Relaxed structures from a DFT study of Pt at the coincidence interface of Ru(0001) with Ti-terminated TiN(111)

They can include metastable forms and reference structures, such as a clean host or a free molecule. Learned potentials proposed many of the starting structures, and made any amorphous part.

A slab (N39PtRu96Ti52, net moment 7.7 μB), relaxed in r2SCAN with the first 42 atoms held:
188
Lattice="10.8172 0 0 -5.4086 9.368 0 0 0 33.02" pbc="T T F"
N 9.146 0.509 12.517
N 1.241 1.209 12.483
N 4.123 1.935 12.506
N 7.038 2.648 12.53
N -0.829 3.342 12.506
N 2.091 4.081 12.517
N 4.997 4.837 12.53
N -2.904 5.509 12.53
N 5.836 7.718 12.506
N -2.106 8.404 12.517
N 0.021 6.216 12.559
N 2.923 7.017 12.559
N 0.777 9.129 12.559
Ti 0.005 0.037 13.664
Ti 2.873 0.724 13.664
Ti 5.772 1.468 13.702
Ti 8.705 2.208 13.712
Ti 0.844 2.865 13.664
Ti 3.782 3.613 13.712
Ti 6.649 4.331 13.696
Ti -1.25 5.003 13.702
Ti 1.758 5.74 13.688
Ti 4.608 6.523 13.702
Ti -3.357 7.173 13.712
Ti -0.503 7.863 13.688
Ti 2.466 8.76 13.688
Ru 1.241 1.209 15.93
Ru 3.972 1.2 15.915
Ru 6.758 1.179 15.923
Ru 9.415 1.167 15.922
Ru 2.525 3.518 15.922
Ru 5.323 3.512 15.897
Ru -0.117 3.578 15.915
Ru 8.022 3.593 15.897
Ru 3.865 5.813 15.923
Ru 6.602 5.89 15.897
Ru -1.492 6.002 15.923
Ru 5.276 8.216 15.915
Ru -2.811 8.309 15.922
Ru 1.175 5.907 16.024
Ru 2.613 8.171 16.024
Ru -0.067 8.285 16.024
Pt 7.482 0.958 4.649
Ti 10.813 0.003 6.497
Ti 2.919 0.734 6.506
Ti 5.84 1.442 6.479
Ti 8.712 2.154 6.478
Ti 0.814 2.888 6.506
Ti 3.744 3.607 6.505
Ti 6.648 4.334 6.494
Ti -1.258 5.041 6.506
Ti 1.656 5.782 6.51
Ti 4.558 6.5 6.505
Ti -3.335 7.213 6.497
Ti -0.424 7.932 6.501
Ti 2.482 8.672 6.484
N 4.568 0.243 7.621
N -0.42 1.685 7.616
N 2.49 2.413 7.616
N 5.4 3.138 7.618
N 8.31 3.852 7.617
N 0.411 4.571 7.62
N 3.321 5.295 7.621
N 6.234 6.011 7.61
N -1.666 6.73 7.614
N 1.236 7.451 7.625
N 4.157 8.176 7.62
N -3.751 8.896 7.609
N 7.478 0.967 7.691
Ti 9.158 0.487 8.834
Ti 1.246 1.205 8.818
Ti 4.159 1.928 8.827
Ti 7.058 2.665 8.834
Ti -0.841 3.367 8.827
Ti 2.078 4.093 8.826
Ti 4.987 4.821 8.825
Ti -2.92 5.532 8.825
Ti -0.008 6.25 8.833
Ti 2.902 6.982 8.834
Ti 5.819 7.696 8.825
Ti -2.089 8.406 8.824
Ti 0.811 9.121 8.843
N 10.813 0.005 10.069
N 2.908 0.729 10.068
N 5.811 1.45 10.082
N 8.723 2.167 10.076
N 0.824 2.891 10.068
N 3.739 3.619 10.073
N 6.649 4.336 10.079
N -1.254 5.045 10.08
N 1.659 5.777 10.088
N 4.571 6.499 10.08
N -3.329 7.209 10.075
N -0.425 7.928 10.09
N 2.484 8.655 10.091
Ti 4.562 0.244 11.335
Ti 7.467 0.97 11.33
Ti -0.428 1.681 11.323
Ti 2.483 2.419 11.322
Ti 5.386 3.137 11.325
Ti 8.317 3.835 11.325
Ti 0.417 4.57 11.334
Ti 3.33 5.303 11.332
Ti 6.247 6.021 11.323
Ti -1.665 6.721 11.331
Ti 4.149 8.18 11.335
Ti -3.743 8.895 11.321
Ti 1.242 7.453 11.362
Ru -0.113 2.003 18.044
Ru 2.601 1.983 18.045
Ru 6.647 4.333 18.031
Ru -4.182 9.011 18.045
Ru 5.324 1.984 18.055
Ru 8.02 2.009 18.056
Ru 1.228 4.332 18.074
Ru 3.948 4.306 18.056
Ru -1.475 4.361 18.056
Ru 2.587 6.647 18.111
Ru -2.844 6.683 18.056
Ru -0.136 6.691 18.111
Ru 5.274 6.653 18.056
Ru -1.461 9.026 18.073
Ru 1.264 9.026 18.11
Ru 3.948 9.008 18.073
Ru 1.238 1.209 20.157
Ru 3.947 1.216 20.169
Ru 6.659 1.222 20.176
Ru 9.357 1.214 20.168
Ru 2.591 3.544 20.168
Ru 5.301 3.548 20.167
Ru -0.122 3.551 20.169
Ru 7.999 3.558 20.166
Ru -1.484 5.897 20.176
Ru 1.23 5.888 20.196
Ru 3.948 5.876 20.176
Ru 6.641 5.89 20.166
Ru -2.825 8.239 20.168
Ru -0.115 8.245 20.196
Ru 2.6 8.232 20.196
Ru 5.299 8.228 20.169
Ru -0.113 1.992 22.329
Ru 2.587 1.989 22.329
Ru 5.294 1.991 22.333
Ru 8.001 1.993 22.333
Ru -1.468 4.335 22.333
Ru 1.236 4.329 22.33
Ru 3.94 4.329 22.333
Ru 6.645 4.333 22.321
Ru -2.824 6.678 22.333
Ru -0.119 6.675 22.333
Ru 2.59 6.673 22.333
Ru 5.291 6.675 22.333
Ru -4.174 9.019 22.329
Ru -1.472 9.02 22.33
Ru 1.238 9.02 22.333
Ru 3.944 9.019 22.331
Ru 1.236 1.21 24.47
Ru 3.94 1.211 24.47
Ru 6.645 1.212 24.467
Ru 9.35 1.21 24.469
Ru -0.117 3.551 24.47
Ru 2.587 3.552 24.469
Ru 5.293 3.553 24.468
Ru 7.995 3.553 24.468
Ru -1.47 5.894 24.467
Ru 1.236 5.893 24.472
Ru 3.941 5.894 24.467
Ru 6.645 5.893 24.468
Ru -2.821 8.238 24.469
Ru -0.117 8.237 24.472
Ru 2.589 8.237 24.472
Ru 5.294 8.237 24.47
Ru -0.117 1.992 26.514
Ru 2.59 1.993 26.514
Ru 5.294 1.994 26.515
Ru 7.997 1.993 26.515
Ru -1.47 4.333 26.515
Ru 1.235 4.334 26.513
Ru 3.942 4.333 26.515
Ru 6.645 4.334 26.514
Ru -2.82 6.675 26.515
Ru -0.116 6.677 26.513
Ru 2.588 6.674 26.513
Ru 5.295 6.674 26.515
Ru -4.171 9.016 26.514
Ru -1.467 9.019 26.513
Ru 1.239 9.018 26.513
Ru 3.941 9.017 26.513

A slab (N39PtRu95Ti52, net moment 8.2 μB), relaxed in r2SCAN with the first 42 atoms held:
187
Lattice="10.8172 0 0 -5.4086 9.368 0 0 0 33.02" pbc="T T F"
N 9.146 0.509 12.517
N 1.241 1.209 12.483
N 4.123 1.935 12.506
N 7.038 2.648 12.53
N -0.829 3.342 12.506
N 2.091 4.081 12.517
N 4.997 4.837 12.53
N -2.904 5.509 12.53
N 5.836 7.718 12.506
N -2.106 8.404 12.517
N 0.021 6.216 12.559
N 2.923 7.017 12.559
N 0.777 9.129 12.559
Ti 0.005 0.037 13.664
Ti 2.873 0.724 13.664
Ti 5.772 1.468 13.702
Ti 8.705 2.208 13.712
Ti 0.844 2.865 13.664
Ti 3.782 3.613 13.712
Ti 6.649 4.331 13.696
Ti -1.25 5.003 13.702
Ti 1.758 5.74 13.688
Ti 4.608 6.523 13.702
Ti -3.357 7.173 13.712
Ti -0.503 7.863 13.688
Ti 2.466 8.76 13.688
Ru 1.241 1.209 15.93
Ru 3.972 1.2 15.915
Ru 6.758 1.179 15.923
Ru 9.415 1.167 15.922
Ru 2.525 3.518 15.922
Ru 5.323 3.512 15.897
Ru -0.117 3.578 15.915
Ru 8.022 3.593 15.897
Ru 3.865 5.813 15.923
Ru 6.602 5.89 15.897
Ru -1.492 6.002 15.923
Ru 5.276 8.216 15.915
Ru -2.811 8.309 15.922
Ru 1.175 5.907 16.024
Ru 2.613 8.171 16.024
Ru -0.067 8.285 16.024
Ti 10.809 0.005 6.503
Ti 2.908 0.729 6.503
Ti 5.818 1.448 6.503
Ti 8.728 2.169 6.502
Ti 0.822 2.892 6.503
Ti 3.737 3.613 6.502
Ti 6.649 4.332 6.5
Ti -1.256 5.053 6.503
Ti 1.656 5.774 6.507
Ti 4.568 6.492 6.503
Ti -3.335 7.213 6.502
Ti -0.422 7.934 6.507
Ti 2.487 8.654 6.507
N 4.569 0.247 7.622
N 7.478 0.968 7.622
N -0.425 1.689 7.617
N 2.49 2.412 7.617
N 5.4 3.132 7.618
N 8.313 3.849 7.619
N 0.41 4.572 7.622
N 3.322 5.296 7.622
N 6.236 6.013 7.619
N -1.669 6.731 7.622
N 1.241 7.454 7.625
N 4.152 8.175 7.622
N -3.75 8.894 7.617
Ti 9.142 0.491 8.828
Ti 1.241 1.209 8.821
Ti 4.154 1.928 8.83
Ti 7.062 2.649 8.828
Ti -0.838 3.372 8.83
Ti 2.078 4.093 8.828
Ti 4.987 4.816 8.828
Ti -2.917 5.53 8.828
Ti -0.003 6.252 8.837
Ti 2.905 6.977 8.837
Ti 5.816 7.695 8.83
Ti -2.088 8.41 8.828
Ti 0.822 9.133 8.837
N 10.809 0.006 10.069
N 2.907 0.728 10.069
N 5.812 1.45 10.081
N 8.722 2.166 10.074
N 0.824 2.892 10.069
N 3.738 3.619 10.075
N 6.649 4.332 10.078
N -1.254 5.047 10.081
N 1.66 5.777 10.089
N 4.573 6.498 10.081
N -3.329 7.209 10.075
N -0.421 7.93 10.089
N 2.484 8.656 10.089
Ti 4.563 0.242 11.334
Ti 7.467 0.97 11.333
Ti -0.428 1.68 11.323
Ti 2.484 2.419 11.323
Ti 5.387 3.138 11.325
Ti 8.314 3.835 11.324
Ti 0.416 4.57 11.335
Ti 3.329 5.304 11.332
Ti 6.247 6.022 11.325
Ti -1.666 6.72 11.333
Ti 4.151 8.183 11.335
Ti -3.742 8.895 11.323
Ti 1.241 7.454 11.361
Ru -0.113 2.002 18.044
Ru 2.602 1.983 18.044
Ru 6.647 4.332 18.037
Ru -4.181 9.01 18.044
Ru 5.325 1.984 18.053
Ru 8.02 2.008 18.054
Ru 1.228 4.332 18.074
Ru 3.949 4.305 18.055
Ru -1.475 4.36 18.053
Ru 2.588 6.646 18.113
Ru -2.844 6.682 18.054
Ru -0.136 6.69 18.113
Ru 5.275 6.652 18.054
Ru -1.46 9.025 18.074
Ru 1.264 9.027 18.112
Ru 3.948 9.007 18.073
Ru 1.239 1.209 20.156
Ru 3.948 1.216 20.169
Ru 6.66 1.223 20.183
Ru 9.357 1.213 20.167
Ru 2.592 3.544 20.167
Ru 5.302 3.547 20.168
Ru -0.122 3.552 20.169
Ru 7.999 3.558 20.168
Ru -1.484 5.896 20.183
Ru 1.231 5.887 20.196
Ru 3.949 5.875 20.183
Ru 6.641 5.889 20.168
Ru -2.824 8.237 20.167
Ru -0.115 8.245 20.196
Ru 2.6 8.231 20.195
Ru 5.299 8.227 20.168
Ru -0.113 1.992 22.328
Ru 2.588 1.988 22.328
Ru 5.29 1.99 22.334
Ru 8.006 1.992 22.335
Ru -1.465 4.331 22.334
Ru 1.236 4.328 22.327
Ru 3.937 4.325 22.335
Ru 6.645 4.333 22.327
Ru -2.825 6.682 22.334
Ru -0.119 6.673 22.335
Ru 2.591 6.672 22.335
Ru 5.293 6.678 22.334
Ru -4.174 9.018 22.328
Ru -1.471 9.02 22.327
Ru 1.238 9.02 22.335
Ru 3.946 9.018 22.327
Ru 5.297 3.555 24.441
Ru 7.992 3.553 24.441
Ru 6.646 5.888 24.441
Ru 1.236 1.21 24.466
Ru 3.937 1.205 24.473
Ru 6.645 1.214 24.469
Ru 9.353 1.204 24.473
Ru -0.11 3.551 24.473
Ru 2.581 3.551 24.472
Ru -1.472 5.892 24.469
Ru 1.236 5.893 24.469
Ru 3.944 5.891 24.47
Ru -2.817 8.242 24.472
Ru -0.116 8.236 24.468
Ru 2.589 8.236 24.469
Ru 5.29 8.241 24.473
Ru -0.11 1.988 26.513
Ru 2.584 1.988 26.514
Ru 5.283 1.98 26.518
Ru 8.009 1.979 26.518
Ru -1.452 4.328 26.517
Ru 1.235 4.335 26.511
Ru 3.925 4.328 26.518
Ru -2.816 6.691 26.519
Ru -0.111 6.679 26.512
Ru 2.583 6.675 26.512
Ru 5.291 6.691 26.518
Ru -4.17 9.022 26.514
Ru -1.464 9.017 26.511
Ru 1.238 9.011 26.512
Ru 3.939 9.014 26.511
Pt 6.645 4.333 26.655
